Simulation summary

cubic nickel monoaluminide [Pm-3m], Re randomly substituted for Ni, 11.8 defects per 100 lattice sites, i.e. 24% of the Ni sublattice, static lattice, directionally averaged | PBEsol + Kubo-Greenwood | residual electrical resistivity: 83.3 μΩ cm | concentration-normalised residual resistivity of the defects: 7.1 μΩ cm per % of sites